Simulation summary

crystal; symmetry; functional; Reuss lower bound on the bulk modulus at T = 300 K from GGA-PBEsol [GPa]
In₃Ho; Pm-3m, cubic; PBEsol, Reuss's bound at 300 K; 59.9
Ru₄ThSb₁₂; Im-3, cubic; PBEsol, Reuss's bound at 300 K; 105.5